DFT results

| Formula | Case | Method | Remark | Atoms-in-molecules (AIM) charge on Mo in the ground state [e] | Bader charge of Mo with the core hole (hole charge included) [e] |
|---|---|---|---|---|---|
| bare Mo(110) surface | surface Mo atom (bonded to 10 Mo, and to N of the adsorbate; 0.1 Å above the adsorbate-free surface's top heavy atom; one of 2 alike) beside the adsorbed product of the step SiMe3(NMe2) → SiMe3* + NMe2*, adsorbed at a surface density of 0.89 × 10¹⁴ per cm² | r2SCAN on r2SCAN+rVV10 geometries | the product may have lower forms | 0.25 | -0.19 |